DFT results

The reaction Ru(tmm)(CO)3 → Ru(tmm)(CO)2* + CO* (Ru(tmm)(CO)3 = tricarbonyl(trimethylenemethane)ruthenium) at a full inhibitor layer of (dimethylamino)trimethylsilane (bound by SiMe3(NMe2) → SiC3H9* + C2H6N*; 1.1 per nm²) on Ru(0001), with a quarter layer of O in hcp hollows (2×2) (1.76 nm² cell) was studied in optB88-vdW//r²SCAN+rVV10 (remark: not checked against measurements; a higher saddle may lie on the way; from a constrained structure, not a true saddle; the inhibitors move aside, over an unknown barrier), where its transition-state level, with the zero of energy at the separated reactants equals -0.90 eV, its activation energy Ea referenced to the adsorbed state equals 0.48 eV and its transition-state energy difference between the inhibited and uninhibited surfaces (inhibited − uninhibited, each at its best site) equals 1.25 eV.

Within r²SCAN+rVV10, the reaction [C4H7O2]* + Mo(CO)6 → [C4H7O2]Mo(CO)5* + CO at a full inhibitor layer of butanoic acid (bound by nPrCOOH → C4H7O2* + ½ H2; 5.6 per nm²) on TiN (100), bare (1.78 nm² cell) (remark: not checked against measurements; from a constrained structure, not a true saddle) is found to have a transition-state level, with the zero of energy at the separated reactants of 5.50 eV and an activation energy Ea referenced to the adsorbed state of 5.98 eV.